DFT-PBE run on monoclinic intermetallic Fe5Ni2 (space group C2/m), -1.2% (001) biaxial strain finished: lattice constant a = 16.58 Å, lattice constant b = 3.888 Å, lattice constant c = 2.480 Å, density = 8.293 g/cm³, mean distance to the nearest neighbour = 2.416 Å, shortest distance from Fe to its first shell of neighbours = 2.410 Å